Crystal, Case, Method, Remark, Result
SiHCl3* → SiHCl2* + Cl* on the Si-terminated TaSi2(10-12) surface with 7.9 CH3/nm² preadsorbed, lateral cell area: 1.53 nm², optB88-vdW//rev-vdW-DF2, "the same calculation in rev-vdW-DF2 missed its lab check on clean surfaces' barriers; the surface itself rearranges; the layer rearranges into a higher form than its reference, and a lower one may exist; an adsorbed state may be short-lived; the layer has a lower arrangement that the search missed; the barrier may be too high, as the path starts above the reactants' lowest state; the barrier may be too low, as DFT didn't follow the whole path", reverse activation barrier from the separately adsorbed products 1.98 eV
"SiH3Cl* → SiH3* + Cl* step on IrSi(011) with Si termination, axes b < a < c, and 5.1 F per nm² preadsorbed", lateral cell area: 1.57 nm², optB88-vdW//rev-vdW-DF2, the same calculation in rev-vdW-DF2 missed its lab check on clean surfaces' barriers, reverse activation barrier from the separately adsorbed products 2.43 eV; transition-state energy referenced to the vapor-phase reactant 1.11 eV